First-principles data

Calculations on Ca4ZrTi3Ge4O20 (P-1) with r2SCAN yield a calculated bandgap energy of 3.42 eV.

With r2SCAN, we obtain for the hafnium titanium rhodium antimonide HfTiRh<sub>2</sub>Sb<sub>2</sub> (Pm) a calculated bandgap energy of 1.04 eV.